First-principles data

* Mg on Ga's site with added H near the interface of pseudomorphic Al0.25Ga0.75N on GaN(0001), 4.0 Å into the Al0.25Ga0.75N from interface 1, the Ga face, (0001), of GaN against Al0.25Ga0.75N: r2SCAN (remark: one site in one model; not checked against measurements) energy gain upon attaching an isolated hydrogen atom with the electron chemical potential at the VBM of GaN 3.39 eV, H removal energy referenced to the free atom at EF = (Ec + Ev)/2 of GaN (positive if bound) 2.21 eV, energy cost of removing the bound H as a free atom with EF at the conduction band edge of GaN 1.03 eV